First-principles data

Compound  Space group  Method  Result
Al16Ir7Nb6  Fm-3m, No. 225  r2SCAN  NN Ir–Al separation 2.47 Å; NN Nb–Al separation 2.78 Å
Sn4IrNiCa2  Amm2, No. 38  r2SCAN  N(EF) 0.37 per eV per atom